Computed values

Task: estimate the DD-PBE0 on HSE06 geometries result for a Cl substitutional on O paired with H in an interstitial position in monoclinic O2Zr (charge -1, spin 1/2, on the O site with 3 Zr at a mean 2.09 Å, about C1 symmetry, nucleus: Zr with 7 O at 2.05 to 2.28 Å, 3.17 Å from the atom with the most spin) (remark: not checked against measurements).
Answer: e²qQ/h (⁹¹Zr) -8.99 MHz

Task: estimate the DFT-HSE06 result for a N substitutional on O paired with a Ta substitutional on Hf in HfO4Zr in Pc, #7 (polar orthorhombic phase, Hf and Zr in alternate (001) planes, charge +1, spin 1/2, on the O site with 2 Hf and 1 Zr at a mean 2.11 Å, about C1 symmetry, nucleus: Zr with 6 O at 2.03 to 2.26 Å and 1 N at 2.28 Å, 2.28 Å from the atom with the most spin) (remark: not checked against measurements; this charge is never the stable one).
Answer: e²qQ/h (⁹¹Zr) -24.3 MHz and electric field gradient asymmetry parameter 0.54